Computed values

compound	symmetry	case	functional	result
W2Se3S	Cm	sheet, 2 layers	PBE+D3(BJ)	hole conductivity effective mass (directional harmonic mean) 1.092 mₑ
Mg3ZnGe4O12	C2	-	PBEsol	hole conductivity effective mass (directional harmonic mean) 1.937 mₑ; ΔH_mix relative to MgGeO3 (C2/c) and ZnGeO3 (C2/c) 0.489 meV per atom
GeSb2SeTe3	R3m	-	r2SCAN	hole conductivity effective mass (directional harmonic mean) 0.098 mₑ
SnScSbTe4	R3m	-	rev-vdW-DF2	hole conductivity effective mass (directional harmonic mean) 0.385 mₑ